Simulation summary

With MACE-MPA-0 (machine-learned potential), we obtain for PdHgS2 (P3m1) (remark: without LO-TO splitting) a highest zone-center phonon of 272 cm⁻¹.
Calculations on tetragonal AlZr$_2$ (I4/mcm) (ε_[100] = +1.5%, uniaxial) with MACE-MPA-0 (machine-learned potential) (remark: without LO-TO splitting) yield a highest zone-center phonon of 238 cm⁻¹.
Calculations on ordered In0.5Al0.25Ga0.25S (Cm) (+1% biaxial strain in the (010) plane) with r²SCAN (remark: without LO-TO splitting) yield a highest zone-center phonon of 459 cm⁻¹.
Calculations on triclinic Zn$_4$Si$_3$GeN$_8$ (P1) (under an applied pressure of 3 GPa) with r²SCAN (remark: without LO-TO splitting) yield a highest zone-center phonon of 933 cm⁻¹.